DFT results

We ran rVV10 on InGa3P3As (R3m, #160) and found that its volume per atom is 23.2 A^3/atom.